Simulation summary

PW91 gives NbMo₃As₄ [Pm, #6] (under biaxial strain of +1% in the (001) plane, other dimensions fixed) a density of states within about 0.2 eV of the Fermi level of 0.573 states/eV per atom.